{"formula": "isolated Cu adatom on the clean p(2×2) buckled-dimer Si(100) surface", "case": "unreacted with the surface", "xc": "r2SCAN+rVV10", "remark": "this method missed its lab check", "adatom binding energy Eb, free-atom reference (positive = bound) [eV]": 3.43}